Calculated properties

crystal	symmetry	case	functional	strong-absorption onset (α = 10 μm⁻¹) [eV]	reflectivity R(λ = 589 nm) [%]	refractive index n (λ = 589 nm)	optical extinction coefficient at a wavelength of 589 nm	refractive index n (λ = 193 nm)	optical extinction coefficient at a wavelength of 193 nm	experiment
PbSe	I-43m	-	HSEsol	2.927	15.71	2.313	0.000	1.076	1.878	PbSe (NaCl-type, Fm-3m): refractive index = 4.54 (at 6000 nm)
Y2Ga4ScAlN8	Amm2, #38	under uniaxial strain of -3% in the [001] direction, other dimensions fixed	HSE	4.292	16.57	2.373	0.000	2.815	1.464	-